First-principles data

Ga3Al3As2PSb3 in P31m was studied in r2SCAN+D3(BJ) (remark: doubtful: it includes the strain energy of another functional's geometry), where its GaAlAsSb–GaAlPSb mixing energy (P3m1 endmembers as reference) equals -1.261 meV atom⁻¹.